Calculated properties

[Zr(OH)4(H2O)2] dissolved in water, octahedral, S = 0 by B3LYP-D4/C-PCM with 12 explicit outer waters → average Zr–O distance to the hydroxo ligands 2.050 Å, average Zr–O distance to the coordinated water molecules 2.321 Å, average number of HBs donated to the outer solvating waters 7.3, average number of solute–outer water hydrogen bonds with the solute as acceptor 5.3